Calculated properties

Ti2MnTl2Se6 in C2/m, #12 by r²SCAN+rVV10 => effective hole mass mh parallel to [101] 0.32 mₑ, mh* (∥ b) 0.47 mₑ, hole mass 12° off [10−1] 0.80 mₑ